First-principles data

IrPtRhTi (space group Pmmm, #47) by vdW-DF3-opt2 -> electronic DOS in a window of about ±0.2 eV centered on the Fermi energy 0.499 states/eV per atom, average electron speed at the Fermi level 5.300 10⁵ m/s
ZrZnBi (space group I4/mmm) by r²SCAN+D3(BJ)+SOC -> electronic DOS in a window of about ±0.2 eV centered on the Fermi energy 0.481 states/eV per atom
Ni6InSb (space group P-6m2) by LDA (VWN) -> electronic DOS in a window of about ±0.2 eV centered on the Fermi energy 0.689 states/eV per atom
SeSiY2 (space group P4/mmm, #123) by HSEsol -> electronic DOS in a window of about ±0.2 eV centered on the Fermi energy 0.155 states/eV per atom, average electron speed at the Fermi level 6.756 10⁵ m/s, G_VRH 50.48 GPa, modulus of elasticity (Hill average) 125.3 GPa, C11 133.1 GPa, C12 79.98 GPa
BCu2Pt4Sc2 (space group I4/mmm, #139) by GGA-PBEsol -> electronic DOS in a window of about ±0.2 eV centered on the Fermi energy 0.557 states/eV per atom
GeSiSn2 (space group Pmm2, #25) by HSE -> electronic DOS in a window of about ±0.2 eV centered on the Fermi energy 0.015 states/eV per atom
Ge2PdRhY (space group I-4m2, #119) by LAK -> electronic DOS in a window of about ±0.2 eV centered on the Fermi energy 0.628 states/eV per atom
Ba2CuO3 (space group Immm, #71) by mBEEF -> electronic DOS in a window of about ±0.2 eV centered on the Fermi energy 0.119 states/eV per atom
NbRu5 (space group P-62m) by WC -> electronic DOS in a window of about ±0.2 eV centered on the Fermi energy 1.015 states/eV per atom
Au4Nb (space group I4/m, #87), -2.4% uniaxial deformation along [001] by GGA-PBEsol -> electronic DOS in a window of about ±0.2 eV centered on the Fermi energy 0.985 states/eV per atom, E_strain 1.806 meV per atom, uniaxial stress (tension positive) -1.147 GPa
C3Si7 (space group R3m) by GGA-PBEsol -> electronic DOS in a window of about ±0.2 eV centered on the Fermi energy 0.241 states/eV per atom
CoNiGe4 (space group R-3m) by r²SCAN-L -> electronic DOS in a window of about ±0.2 eV centered on the Fermi energy 0.321 states/eV per atom